PtAl7 (No. 65), on the lattice of NiAl7 by PBE => mean distance to the nearest neighbour 2.715 Å, mean distance from the Pt site to its 12 nearest neighbours 2.761 Å